Q: What does r²SCAN give for Pd substituting for Al in β1-Cu3Al (Fm-3m) (1 in 8)?
A: The DOS within ~0.4 eV of EF is 0.261 states/eV per atom.

Task: estimate the OFR2 result for a neutral Nb-on-Ti antisite defect (site 2 of 2) in rhombohedral Ti2HfNb2C5 (#160) (40-atom host supercell).
Answer: DOS within ~0.4 eV of EF 0.284 states/eV per atom

Task: estimate the r²SCAN+rVV10 result for a neutral Pt-on-Cu antisite defect (next to 7 Cu and 5 Pt) in orthorhombic Pt3NiCu4 (#38) (32-atom host supercell).
Answer: DOS within ~0.4 eV of EF 0.768 states/eV per atom, degree of spin polarisation around EF -29.18 %, total magnetic moment per cell 3.826 Bohr magnetons and max. atomic spin moment ms 0.758 Bohr magnetons

Q: What does GGA-PBEsol give for In substituting for Bi in a sheet of Pd5BiSe2 (substitution level 1/4)?
A: The DOS within ~0.4 eV of EF is 0.581 states/eV per atom.